Computed values

Compound  Case  Functional  Remark  Interface distance d from the film's terminal cations to the electrode's first atomic layer [angstrom]  Electrode rumpling (first atomic layer) [angstrom]  Areal Bader charge density of the nearer half of the electrode [e/nm²]  ⟨q_Bader⟩ of the film's outermost N atoms [e]  max. height of film N above the film's terminating cation layer [angstrom]
zero-bias junction of w-GaN(0001) with N-terminated HfN(111) on both sides  8 cation planes thick, rock-salt HfN strained to fit the film, abrupt single-domain model, at the interface that the polarization points toward  r2SCAN+rVV10  not checked against measurements; an electrode reconstructed  1.93  0.00  -4.42  -1.61  -0.64